tetragonal GeSc2Te4 (I-4m2) was studied in DFT-PBE, where its lattice constant a equals 5.910 Å, its lattice constant c equals 11.71 Å, its density equals 5.467 g/cm³, its mean distance to the nearest neighbour equals 2.910 Å and its shortest distance between two atoms equals 2.883 Å.
Within DFT-PBE, ZnGeN2 (P21/c) is found to have a static dielectric constant of 10.7.
Within MACE-MPA-0 (machine-learned potential), tetragonal Ba2O6ScTa (P4/mmm) is found to have a volume of 14.5 Å³/atom.
Within DFT-PBE, the (100) surface of alpha-cristobalite-like CO2 (P41212) (8.2 Å film) is found to have an electron affinity of 4.36 eV.
Within PBE+D3, the tetragonal As4In5Sb(100) surface (I-4m2) (thickness t = 4.4 Å) is found to have an electron affinity of 3.47 eV.
PbSi3C2Ge2 (Pm) was studied in DFT-PBE, where its mean distance from Pb to its nearest neighbour equals 2.413 Å.
A neutral Al vacancy (V_Al) in tetragonal AlCo2Nb (P4/mmm) (32-atom supercell, elemental reference states) was studied in DFT-PBEsol, where its formation energy equals 4.00 eV.
Within revTPSS, WMoGeSi3 (Cm) is found to have a density of states within about 0.4 eV of the Fermi level of 0.142 states/eV per atom.
Within DFT (LDA), a sheet of VSnS4 (P2/m) (2 layers) is found to have a work function of 6.07 eV.
W substituting for Nb in TaNb2C3 (P-3m1) (1 in 8) was studied in PET-OMat-S (machine-learned potential), where its substitution energy equals 1.52 eV.
Within HSE06@PBE, a sheet of Hf2SnS6 (C2/m) (2 layers) is found to have a calculated smallest direct gap of 2.498 eV.
Within DFT-PBE, trigonal AlN3ScY (P3m1) is found to have a calculated smallest direct gap of 1.492 eV.